DFT results

Compound & Theory & Remark & Result \\
\hline
amorphous In0.31Sn0.27Ga0.23Zn0.19O1.54 & r2SCAN+rVV10 & a learned potential made the glass & density 6.317 g/cc; Young's modulus 113 GPa; mean cation coordination number 5.25; bond length averaged over all bonds 2.051 Å; per-atom formation energy -1.79 eV/atom \\
amorphous Al0.6La0.29Si0.11O1.55 & r2SCAN+rVV10 & a learned potential made the glass & density 4.127 g/cc; Young's modulus 100 GPa; mean cation coordination number 5.04; bond length averaged over all bonds 2.067 Å; per-atom formation energy -3.38 eV/atom \\
amorphous Ni0.53B0.27Co0.2 & r²SCAN & a learned potential made the glass & density 8.186 g/cc; mean coordination 11.9; bond length averaged over all bonds 2.350 Å; per-atom formation energy -0.0742 eV/atom \\
amorphous Si0.57Ca0.43O1.57 & r2SCAN+rVV10 & a learned potential made the glass & density 2.694 g/cc; Young's modulus 65.4 GPa; mean cation coordination number 4.88; bond length averaged over all bonds 2.028 Å; per-atom formation energy -3.17 eV/atom \\
amorphous Hf0.7Y0.3O1.85 & r2SCAN+rVV10 & a learned potential made the glass & density 8.216 g/cc; Young's modulus 140 GPa; mean cation coordination number 6.39; bond length averaged over all bonds 2.167 Å; per-atom formation energy -3.79 eV/atom \\
amorphous Al0.52Mg0.25B0.23O1.38 & r2SCAN+rVV10 & a learned potential made the glass & density 2.773 g/cc; Young's modulus 109 GPa; mean cation coordination number 4.25; bond length averaged over all bonds 1.791 Å; per-atom formation energy -3.00 eV/atom \\
amorphous B0.56Si0.23Ca0.21O1.51 & r2SCAN+rVV10 & a learned potential made the glass & density 2.369 g/cc; Young's modulus 54.5 GPa; mean cation coordination number 4.05; bond length averaged over all bonds 1.784 Å; per-atom formation energy -2.82 eV/atom \\
amorphous Se0.75Ge0.14Ga0.11 & r2SCAN+rVV10 & a learned potential made the glass & density 4.324 g/cc; Young's modulus 16.5 GPa; mean coordination 2.59; per-atom formation energy -0.214 eV/atom \\
amorphous Sn0.66Zn0.18Ge0.16O1.82 & r2SCAN+rVV10 & a learned potential made the glass & density 6.129 g/cc; Young's modulus 115 GPa; mean cation coordination number 5.47; bond length averaged over all bonds 2.025 Å; per-atom formation energy -1.72 eV/atom \\
amorphous Ti44Hf32Y24 oxide & r2SCAN+rVV10 & a learned potential made the glass & density 6.165 g/cc; Young's modulus 127 GPa; mean cation coordination number 6.12; bond length averaged over all bonds 2.092 Å; per-atom formation energy -3.59 eV/atom \\
amorphous Sb55Ge7Se38 & r2SCAN+rVV10 & a learned potential made the glass & density 5.518 g/cc; Young's modulus 24.7 GPa; mean coordination 2.78; bond length averaged over all bonds 2.718 Å; per-atom formation energy -0.0492 eV/atom \\
amorphous Si0.53Al0.47O1.77 & r2SCAN+rVV10 & a learned potential made the glass & density 2.539 g/cc; Young's modulus 82.8 GPa; mean cation coordination number 4.16; bond length averaged over all bonds 1.703 Å; per-atom formation energy -3.03 eV/atom \\
amorphous Se0.391Ge0.37Te0.239 & a learned potential & - & density 4.664 g/cc; atomic density (N) 31.82 atoms/nm³; mean coordination number ⟨r⟩ 2.764 \\
amorphous Fe73Co15Ta12 & r²SCAN & a learned potential made the glass & density 9.441 g/cc; mean coordination 12.8; bond length averaged over all bonds 2.632 Å; per-atom formation energy 0.101 eV/atom \\
amorphous Se0.59Te0.2Ge0.13In0.08 & r2SCAN+rVV10 & a learned potential made the glass & density 4.831 g/cc; Young's modulus 18.2 GPa; mean coordination 2.54; bond length averaged over all bonds 2.523 Å; per-atom formation energy -0.152 eV/atom \\
amorphous Zn0.45Ge0.24Sn0.23Ga0.08O1.51 & r2SCAN+rVV10 & a learned potential made the glass & density 5.489 g/cc; Young's modulus 96.2 GPa; mean cation coordination number 4.71; bond length averaged over all bonds 1.957 Å; per-atom formation energy -1.71 eV/atom \\
amorphous lanthanum hafnium barium oxynitride (Hf/(La+Hf+Ba) = 0.26, Ba/(La+Hf+Ba) = 0.25, N/(N+O) = 0.13) & r2SCAN+rVV10 & a learned potential made the glass & density 6.647 g/cc; Young's modulus 70.7 GPa; mean cation coordination number 6.03; bond length averaged over all bonds 2.451 Å; per-atom formation energy -3.26 eV/atom \\
amorphous Sb0.42Se0.34Ge0.13Te0.11 & r2SCAN+rVV10 & a learned potential made the glass & density 5.502 g/cc; Young's modulus 26.2 GPa; mean coordination 2.84; bond length averaged over all bonds 2.706 Å; per-atom formation energy -0.0653 eV/atom \\
amorphous Hf64Si27Zr9 oxynitride with 6% N & r2SCAN+rVV10 & a learned potential made the glass & density 7.083 g/cc; Young's modulus 121 GPa; mean cation coordination number 5.56; bond length averaged over all bonds 2.016 Å; per-atom formation energy -3.35 eV/atom \\
amorphous Ge23In17Se60 & r2SCAN+rVV10 & a learned potential made the glass & density 4.903 g/cc; Young's modulus 25.5 GPa; mean coordination 3.10; bond length averaged over all bonds 2.546 Å; per-atom formation energy -0.347 eV/atom \\
amorphous Zr42Ti30Hf28 oxide & r2SCAN+rVV10 & a learned potential made the glass & density 6.145 g/cc; Young's modulus 132 GPa; mean cation coordination number 6.25; bond length averaged over all bonds 2.073 Å; per-atom formation energy -3.56 eV/atom \\
amorphous Si31Zr24Al23Ti22 oxide & r2SCAN+rVV10 & a learned potential made the glass & density 3.510 g/cc; Young's modulus 92.9 GPa; mean cation coordination number 4.85; bond length averaged over all bonds 1.873 Å; per-atom formation energy -3.23 eV/atom \\
amorphous Te0.38Se0.35Ge0.21Sn0.06 & r2SCAN+rVV10 & a learned potential made the glass & density 4.948 g/cc; Young's modulus 18.0 GPa; mean coordination 2.59; bond length averaged over all bonds 2.575 Å; per-atom formation energy -0.0902 eV/atom \\
amorphous Fe0.55B0.19P0.18Zr0.08 & r²SCAN & a learned potential made the glass & density 6.536 g/cc; mean coordination 11.0; bond length averaged over all bonds 2.489 Å; per-atom formation energy -0.215 eV/atom \\
amorphous Se0.64Sb0.22Ge0.14 & r2SCAN+rVV10 & a learned potential made the glass & density 4.685 g/cc; Young's modulus 16.0 GPa; mean coordination 2.54; bond length averaged over all bonds 2.515 Å; per-atom formation energy -0.195 eV/atom \\
amorphous silicon yttrium aluminum oxynitride (Y/(Si+Y+Al) = 0.18, Al/(Si+Y+Al) = 0.14, N/(N+O) = 0.34) & a learned potential & - & density 3.192 g/cc; atomic density (N) 78.52 atoms/nm³; mean cation coordination number 4.472 \\
amorphous Si75Zr25 oxynitride with 59% N & r2SCAN+rVV10 & a learned potential made the glass & density 3.524 g/cc; Young's modulus 151 GPa; mean cation coordination number 4.41; bond length averaged over all bonds 1.851 Å; per-atom formation energy -1.92 eV/atom \\
amorphous Ti0.59Zr0.24Co0.17 & r²SCAN & a learned potential made the glass & density 5.739 g/cc; mean coordination 12.4; bond length averaged over all bonds 2.909 Å; per-atom formation energy 0.00879 eV/atom \\
amorphous Ge63Ta37 oxide & r2SCAN+rVV10 & a learned potential made the glass & density 5.234 g/cc; Young's modulus 64.0 GPa; mean cation coordination number 4.61; bond length averaged over all bonds 1.837 Å; per-atom formation energy -2.24 eV/atom \\
amorphous Hf0.51Nb0.38Al0.11O2.13 & r2SCAN+rVV10 & a learned potential made the glass & density 6.890 g/cc; Young's modulus 116 GPa; mean cation coordination number 6.00; bond length averaged over all bonds 2.038 Å; per-atom formation energy -3.31 eV/atom \\
amorphous Ge0.5Se0.39Sb0.11 & r2SCAN+rVV10 & a learned potential made the glass & density 5.042 g/cc; Young's modulus 37.4 GPa; mean coordination 3.15; bond length averaged over all bonds 2.523 Å; per-atom formation energy -0.0515 eV/atom \\
amorphous Co48Fe30P22 & r²SCAN & a learned potential made the glass & density 7.646 g/cc; mean coordination 12.1; bond length averaged over all bonds 2.516 Å; per-atom formation energy -0.154 eV/atom \\